Calculated properties

Zr3Ti3Ge2Si (space group P-62m) / PET-MAD-S 1.6 (machine-learned potential) / E_form -0.84 eV/atom
BaCdO2 (space group Pnma), (001) surface, 6.0 Å film / PBEsol / VBM depth below vacuum 5.39 eV